DFT results

When a 2D sheet of PtS2 (platinum(IV) sulfide) is calculated with DFT-PBE, the mean NN distance is 2.403 Å, the thickness between the outermost atoms is 2.464 Å, the lattice parameter a is 3.573 Å and the mean distance between the sulfur site and the 3 closest atoms is 2.403 Å.
When WMoSe4 (P-6m2) (+1.5% biaxial strain in the (0001) plane, other dimensions held) is calculated with PBE+D3(BJ), the mean NN distance is 2.542 Å, the minimum first-shell distance around Mo is 2.539 Å and the maximum first-shell Mo–neighbour separation r_max is 2.539 Å.
We ran DFT-PBE on Al3Ga3As4Bi2 (Cm) (in the Al3Ga3As4Sb2 lattice) and found that its mean NN distance is 2.503 Å and its mean distance between the bismuth site and the 4 closest atoms is 2.708 Å.
When Te4Se5 (P1) ((100)-plane biaxial strain: +1.5%, cell clamped out of plane) is calculated with DFT-PBEsol, the mean NN distance is 2.603 Å, the minimum first-shell distance around Te is 2.651 Å and the maximum first-shell Te–neighbour separation r_max is 3.330 Å.